DFT results

We ran r2SCAN+rVV10 on an S atom (in SH; bonded to H, and to Ge of the surface) of the adsorbed product of the step H2S → SH* + H* (H2S dissociates at a bond to H) on clean Ge(100)-p(2×2) with buckled dimers (adsorbed at a surface density of 0.78 × 10¹⁴ per cm²) (remark: the product may have lower forms) and found that its bond length S-H is 1.35 Å, its bond length S-Ge (to the surface) is 2.25 Å and its height above the adsorbate-free surface's top heavy atom is 1.6 Å.